1. PtAu2Zn (space group P4/mmm): rMS-RPBEl DOS within ~0.2 eV of EF 0.166 states/eV per atom, Fermi-surface average of vF 7.535 10⁵ m/s